First-principles data

DFT-r2SCAN predicts that Sr2Cd2SiGe (P4mm) (remark: doubtful) has a polarization-averaged intraband plasma energy of 1.662 eV, an in-plane Drude plasma frequency of 2.011 eV, a ρ × λ (directional average) of 111.3 10⁻¹⁶ Ω m², an in-plane ρλ product of 76.39 10⁻¹⁶ Ω m² and a c-axis resistivity–mean free path product of 1317 10⁻¹⁶ Ω m².
DFT-PBEsol predicts that ZnGaPS (R3m) has a lowest zone-centre optic mode frequency (negative when imaginary) of 73.45 cm⁻¹, an orientationally averaged electronic relative permittivity εr,∞ of 8.192, an isotropic average of the lattice thermal conductivity tensor at 300 K of 34.07 W/m-K, a lattice thermal conductivity perpendicular to the c axis at 300 K of 32.88 W/m-K, an average κL at 300 K (isotopically pure) of 35.82 W/m-K and a static refractive index n(0) averaged over directions of 2.862.
DFT-HSE06 predicts that Ca₄Sn₂Te₃Se₃ (C2/m) has a mean atomic volume of 29.7 Å³/atom.
SCAN gives Ta₂HfMoP₄ (Pmm2) (remark: doubtful: it includes the strain energy of another functional's geometry) a ΔHf of -0.94 eV/atom.
GFN1-xTB (tight binding) gives GeSi₅ (P3m1) (ε_biax = -1.5% in the (0001) plane) a strain energy of 5.747 meV per atom and an average in-plane stress (tensile positive) of -2.804 GPa.
DFT-PBEsol gives NbIrCo (P63/mmc) a lowest zone-centre optic mode frequency (negative when imaginary) of 109.0 cm⁻¹.
PET-MAD-S 1.6 (machine-learned potential) predicts that RbK₂H₂F (I4/mmm) (ε_biax = -0.75% in the (001) plane) has a mean atomic volume of 21.9 Å³/atom.
GFN1-xTB (tight binding) predicts that Ge₆SiC (R3m) (+1% [0001] uniaxial strain) has a density of states N(E) averaged over approximately EF ± 0.2 eV of 0.125 states/eV per atom, a strain energy of 0.783 meV per atom and a uniaxial stress (tension positive) of 1.214 GPa.
GW (G0W0@HSE06) gives Cd₂BrCl₅ (C2) a computed electronic band gap of 6.01 eV.
HSE06+D3 gives HgPtCl₆ (C2/m) (+1.5% [001] uniaxial strain) (remark: without LO-TO splitting) a maximum zone-center phonon frequency (no LO-TO splitting) of 346 cm⁻¹.
DFT-r2SCAN predicts that NiAs-type IrSn (P6₃/mmc) (at 6 gigapascals) has a density of states N(E) averaged over approximately EF ± 0.2 eV of 0.346 states/eV per atom and a mean Fermi speed of 8.713 10⁵ m/s.
DFT-PBEsol gives Al₄As₃Bi (P4̄3m) (cell parameters taken from Ga₄As₃Bi) a lowest zone-centre optic mode frequency (negative when imaginary) of 63.06 cm⁻¹.
PET-OMAD-S (machine-learned potential) gives K₂NbSbO₆ (Fm3̄m) (remark: without LO-TO splitting) a maximum zone-center phonon frequency (no LO-TO splitting) of 831 cm⁻¹.
DFT (LDA) predicts that LuCo₄Ga (F4̄3m) has a net spin moment of 0.46 Bohr magnetons per atom.
DFT-HSE06 predicts that Hf₃ZrO (Pm3̄m) has a mean atomic volume of 18.5 Å³/atom.
BEEF-vdW predicts that Ba₂Nb₂O₇ (C2/m) has a bulk modulus B0 of 47 GPa.